{"formula": "200 nm-grained copper with Σ5(310) coincidence site lattice boundaries and an addition of 0.11% zirconium", "xc": "PBE segregation energy in McLean's isotherm", "solute concentration in the grain interior [at%]": 0.053}